DFT results

crystal & symmetry & case & functional & remark & ΔE$_f$ [eV] \\
\hline
SnGeO$_4$ & Cmmm & Sn$_{Ge}^{×}$, relative to the pure elements, supercell of 24 atoms & SCAN & doubtful: it includes the strain energy of another functional's geometry & -0.2 \\
HfZr3O8 & Pmm2 & neutral O vacancy (site 4 of 6), 24-atom cell, from the pure elements & LDA & doubtful: it includes the strain energy of another functional's geometry & 6.7 \\
Cs$_2$HgGeCl$_6$ & Amm2 & Vac$_{Cl}^{×}$ (next to 1 Ge and 1 Hg), relative to the pure elements, supercell of 30 atoms & PBEsol & - & 1.6 \\
YScInN3 & P3m1 & neutral Sc vacancy, 24-atom cell, from the pure elements & PBEsol & - & 9.4 \\
WMoSTe$_3$ & P3m1 & S$_{W}^{×}$, relative to the pure elements, supercell of 24 atoms & PET-MAD-S 1.6 (machine-learned potential) & doubtful: it includes the strain energy of another functional's geometry & 3.4 \\
gamma-Ge$_3$N$_4$ & - & Vac$_{Ge}^{×}$ (6-fold site), 28-atom supercell, N-rich conditions & PET-OMat-S (machine-learned potential) & - & 6.9 \\
Zr$_3$Ge$_3$N$_8$ & R$\bar{3}$m & Vac$_{Zr}^{×}$ (4-fold site), relative to the pure elements, supercell of 28 atoms & PBE & doubtful: it includes the strain energy of another functional's geometry & 10.5 \\
Si2N2O & Cmc21 & neutral Si vacancy, 30-atom cell, from the pure elements & LAK & doubtful: it includes the strain energy of another functional's geometry & 12.8 \\
Bi$_2$O$_2$Te & I4/mmm & Bi$_{Te}^{×}$, relative to the pure elements, supercell of 25 atoms & PBE & - & 1.4 \\
Sb6SeTe8 & P1 & neutral Sb vacancy (site 4 of 6), 30-atom cell, from the pure elements & PET-OMat-S+D3(BJ) (machine-learned potential) & - & 1.3 \\
In6P5As & C222 & neutral P vacancy (site 2 of 3), 24-atom cell, from the pure elements & LDA & doubtful: it includes the strain energy of another functional's geometry & 2.6 \\
InGaNAs & R3m & As$_{Ga}^{×}$, relative to the pure elements, supercell of 28 atoms & PET-MAD-S 1.6 (machine-learned potential) & - & 2.1 \\